DFT results

Crystal  Space group  Case  Method  Mean distance to the nearest neighbour [Å]  Shortest distance from Sb to its first shell of neighbours [Å]  Longest distance from Sb to its first shell of neighbours [Å]
Ga5Al2SbAs6  R3m, #160  uniaxial [11-20] strain of +3%, laterally clamped  DFT (PBEsol)  2.476  2.578  2.654